Simulation summary

crystal & space group & system & experiment & functional & result \\
\hline
B$_{2}$Nb$_{7}$Si$_{4}$Ta$_{3}$ & Cm & - & - & DFT (PBE) & computed band gap 0.00 eV \\
Br$_{2}$MoS$_{2}$V & Imm2 & - & - & r2SCAN+D4 & computed band gap 0.50 eV \\
NbNiTe$_{2}$ & Pmna & - & - & r2SCAN meta-GGA & formation energy -0.49 eV per atom \\
AsCl$_{2}$F & P$\bar{1}$ & - & - & r2SCAN+rVV10 & net magnetic moment 0.00 μB per atom \\
CoF$_{6}$Gd & R$\bar{3}$ & - & - & r2SCAN meta-GGA & net magnetic moment 0.88 μB per atom \\
RaNiO2 & Cmcm & - & - & r2SCAN+U & volume 18.4 Å³ per atom \\
As$_{2}$Ba$_{2}$Hg & Ibam & - & - & r2SCAN+rVV10 & bulk modulus 42 GPa \\
As$_{4}$CuMn$_{4}$Ni$_{3}$ & P$\bar{4}$3m & - & - & r2SCAN meta-GGA & net magnetic moment 1.42 μB per atom \\
BeK$_{2}$O$_{8}$S$_{2}$ & P3 & - & BeK2O8S2 (phase not stated): formation enthalpy = -2.1305 eV/atom (298 K) & HSE06 hybrid DFT & formation energy -1.87 eV per atom \\
C$_{2}$MnU & Pnma & - & - & r2SCAN+rVV10 & formation energy -0.19 eV per atom \\
HgCN2 & P21/c & - & HgCN2 (phase not stated): formation enthalpy = 276 kJ/mol, or 0.715 eV/atom (298 K) & r2SCAN+D4 & formation energy 0.42 eV per atom \\
Eu3InO & Pm-3m & - & - & r2SCAN meta-GGA & volume 25.6 Å³ per atom \\
antimony sulfoiodide (SbSI) & P2$_{1}$/m & - & SbSI (phase not stated): optical gap = 2.0 eV (approximate, intrinsic absorption edge) & r2SCAN+D4 & computed band gap 1.82 eV \\
copper antimony disulfide (CuSbS$_{2}$) & C2/c & spin-paired calculation & CuSbS2 (Pnma): band gap = 1.5 eV (direct, p-type) & r2SCAN meta-GGA & computed band gap 1.26 eV \\
MgIrGe & Pnma & - & - & r2SCAN meta-GGA & bulk modulus 144 GPa \\
F$_{6}$ReV & R$\bar{3}$ & - & - & r2SCAN+U & density 5.32 g/cm³ \\